Computed values

I41/amd Sn(110) on Im-3m Cs(111), fit 4 by r2SCAN+rVV10 => work of separation (WoS) 0.961 J m-2, shortest nearest-neighbour distance across the interface 3.63 Å, ΔΦ (Sn relative to Cs) 2.58 eV
Pt2Te3 (0001) grown on TiSi2 (001) [Fddd] by r2SCAN+rVV10 => work of separation (WoS) 1.05 J m-2, shortest nearest-neighbour distance across the interface 2.69 Å, ΔΦ (Pt2Te3 relative to TiSi2) 1.01 eV